Simulation summary

| Crystal | Space group | System | Method | Remark | Result |
|---|---|---|---|---|---|
| Ge2H12B2N2 | No. 14 | - | optB88-vdW | doubtful | directional harmonic mean hole mass ⟨1/mh*⟩⁻¹ 2.094 mₑ |
| Al3Cu4 | No. 139 | - | GGA-PBEsol | - | formation enthalpy -0.2 eV/atom |
| Cr3Ni5 | No. 65 | - | MEAM (force field) | - | volume per atom 11 Å3/atom |
| Ni2CuZn | No. 225 | - | HSE | - | calculated band-gap energy 0.0 eV |
| Ta3B2 | No. 127 | [100] axis strained by +1.5%, remaining dimensions unchanged | r2SCAN-L | - | average DOS within approximately ±0.2 eV of the Fermi level 0.259 states/eV per atom |
| USn | No. 166 | [0001] axis strained by +2.4%, remaining dimensions unchanged | r²SCAN | doubtful; without LO-TO splitting | highest phonon wavenumber at q = 0 (without LO–TO splitting) 133 cm⁻¹ |
| ZrTeHI | No. 160 | - | rVV10 | - | CBM effective mass 0.65 mₑ |
| Li2CuSbS4 | No. 7 | -2% equibiaxial strain in (001) | GGA-PBEsol | - | median optical transition energy 4.169 eV; strain energy 3.446 meV atom⁻¹; mean in-plane stress σ∥ (positive = tensile) -1.221 GPa |